Calculated properties

Task: estimate the DFT (r2SCAN) result for a F-for-O substitution paired with a Hf-for-Si substitution (F_O–Hf_Si) in low quartz (SiO2) (charge +1, C1 symmetry, local vibrational mode: the only one found about its light atoms, mainly a stretch of Si-F, in a phonon gap) (remark: further local modes may be missing).
Answer: share of the mode's kinetic energy (on the defect's F) 0.46, share of the mode's kinetic energy (on a Si 1.58 Å from the defect's F) 0.44 and angle of the motion from the c axis (for the defect's F) 71 degrees

Task: estimate the DFT (r2SCAN) result for interstitial H next to interstitial O in diamond cubic Si in Fd-3m (charge -1, Cs symmetry, local vibrational mode: the 5th highest of 5, mostly of atoms other than the defect's H and O).
Answer: share of the mode's kinetic energy (on a Si 1.60 Å from the defect's O) 0.43, share of the mode's kinetic energy (on a Si 1.63 Å from the defect's H) 0.42 and share of the mode's kinetic energy (on the defect's O) 0.04

Task: estimate the DFT (r2SCAN) result for interstitial O in α-Al2O3 in R-3c (charge -2, C2 symmetry, local vibrational mode: the 2nd highest of 2, mostly of atoms other than the defect's O).
Answer: share of the mode's kinetic energy (on a nearby O) 0.34, share of the mode's kinetic energy (on an O 2.19 Å from the defect's O) 0.31, share of the mode's kinetic energy (on an O 2.15 Å from the defect's O) 0.09 and share of the mode's kinetic energy (on the defect's O) 0.07

Q: What does DFT (r2SCAN) give for Ti on Si's site next to interstitial H in beta-Si3N4 in P63/m (charge 0, Cs symmetry, local vibrational mode: the 2nd highest of 3, a bend or wag of H across its bond to N) (remark: may lie within the host's longitudinal optical band)?
A: The share of the mode's kinetic energy (on the defect's H) is 0.68, the share of the mode's kinetic energy (on an N 1.03 Å from the defect's H) is 0.14, the share of the mode's kinetic energy (on a nearby Si) is 0.02 and the angle of the motion from the c axis (for the defect's H) is 1 degrees.

Q: What does DFT (r2SCAN) give for a Sc-for-Ga substitution paired with a H interstitial defect (Sc_Ga–H_i) in GaN (charge +1, Cs symmetry, local vibrational mode: the 5th highest of 5, mostly of atoms other than the defect's H, in a phonon gap)?
A: The share of the mode's kinetic energy (on an N 1.02 Å from the defect's H) is 0.72.

Q: What does DFT (r2SCAN) give for a C-for-O substitution paired with a H interstitial defect (C_O–H_i) in bixbyite In2O3 (charge -1, C1 symmetry, local vibrational mode: the 3rd highest of 4, an asymmetric In-C-In stretch)?
A: The share of the mode's kinetic energy (on the defect's C) is 0.81, the share of the mode's kinetic energy (on the defect's H) is 0.04 and the angle of the motion from a ⟨111⟩ direction (for the defect's C) is 22 degrees.

Task: estimate the DFT (r2SCAN) result for an As-for-Si substitution paired with a C-on-Si antisite defect (As_Si–C_Si) in 4H-SiC in P6_3mc (4H polytype, charge +1, C1 symmetry, local vibrational mode: the 6th highest of 6 found about its light atoms, mainly a stretch of C-C, in a phonon gap) (remark: the defect has a further local mode, which wasn't calculated).
Answer: share of the mode's kinetic energy (on a C 1.68 Å from the defect's C) 0.47, share of the mode's kinetic energy (on the defect's C) 0.16, share of the mode's kinetic energy (on a C 1.69 Å from the defect's C) 0.07, share of the mode's kinetic energy (on a C 1.67 Å from the defect's C) 0.06 and share of the mode's kinetic energy (on a nearby C) 0.02

Q: What does DFT (r2SCAN) give for a vacancy of O next to interstitial H in monoclinic HfO2 in P21/c (charge -2, at a 4-fold site of O, C1 symmetry, local vibrational mode: the 3rd highest of 3) (remark: may lie within the host's longitudinal optical band)?
A: The share of the mode's kinetic energy (on the defect's H) is 0.74, the share of the mode's kinetic energy (on an O 2.23 Å from the defect's H) is 0.15 and the share of the mode's kinetic energy (on an O 2.39 Å from the defect's H) is 0.04.

Task: estimate the DFT (r2SCAN) result for a Si-for-Ga substitution paired with a Zn-on-Ga antisite defect (Si_Ga–Zn_Ga) in monoclinic InGaZnO4 in P2/m (Ga and Zn ordered in rows, charge 0, C1 symmetry, local vibrational mode: the 2nd highest of 4).
Answer: share of the mode's kinetic energy (on the defect's Si) 0.39, share of the mode's kinetic energy (on an O 1.64 Å from the defect's Si) 0.32, share of the mode's kinetic energy (on an O 1.67 Å from the defect's Si) 0.13 and share of the mode's kinetic energy (on an O 1.63 Å from the defect's Si) 0.12